Simulation summary

compound  symmetry  case  functional  remark  result
In₃Mg  #139  (100) slab, 11.5 Å film  GGA-PBE  -  work function 3.97 eV
Co₃Ge₂SiTi₃  #174  -  AM05  -  formation energy -0.74 eV/atom
KLuF₄ (potassium lutetium tetrafluoride)  #166  -  PET-MAD-S 1.6 (machine-learned potential)  -  volume 15.3 Å³/atom
PtPdSi2  Pmn21  -  r²SCAN  -  density of states within about 0.4 eV of the Fermi level 0.248 states/eV per atom
BeCu₃O₄  #156  substitutional nitrogen on the oxygen site (site 1 of 4), 25% N  GGA-PBEsol  -  lattice constant a 3.198 Å; lattice constant c 9.048 Å; mean distance from the doped site to its 4 nearest neighbours 1.875 Å; change in volume per atom 2.824 %
Li₄NH (lithium nitride hydride)  #88  (001) slab, 9.8 Å film  WC  -  ionization energy 2.39 eV
Th2SbN2  I4/mmm  neutral Sb vacancy, under -2% of biaxial strain in the (001) plane, 25-atom cell  GGA-PBEsol  -  density of states within about 0.4 eV of the Fermi level 0.223 states/eV per atom
C₂SiTi  #160  -  GGA-PBEsol  doubtful: it includes the strain energy of another functional's geometry  formation energy -0.08 eV/atom
CoNi₄Si₁₀  #71  neutral cobalt antisite on the nickel site (site 2 of 2), 30-atom cell  GGA-PBEsol  -  mean outward shift of the defect site's first shell of neighbours -0.022 Å; largest shift of a host atom 0.026 Å
ordered In₀.₇₅Ga₀.₂₅P  #215  substitutional lead on the gallium site, 1 in 4  MACE-MPA-0+D3(BJ) (machine-learned potential)  -  substitution energy 1.70 eV
ordered Zr₀.₅Ti₀.₅N  #12  -  r²SCAN  -  density of states within about 0.4 eV of the Fermi level 0.391 states/eV per atom
As₃Ga₂In₄P₃  #8  neutral missing phosphorus atom (site 3 of 3), 36-atom cell  r²SCAN  -  mean outward shift of the defect site's first shell of neighbours -0.109 Å; largest shift of a host atom 0.802 Å
BaCdFSb  #129  (100) slab, 7.0 Å film  rev-vdW-DF2  -  electron affinity 3.04 eV
As₂Se₃ (arsenic selenide)  #12  free-standing 2D crystal, 4 layers  PBE+rVV10L  -  ionization energy 5.12 eV
V₃W  #225  -  GGA-PBE  -  volume 14.2 Å³/atom
barium metal-I  -  substitutional cesium, 1 in 32  GGA-PBEsol  -  lattice constant a 4.903 Å; mean distance from the doped site to its 8 nearest neighbours 4.297 Å; change in volume per atom 1.014 %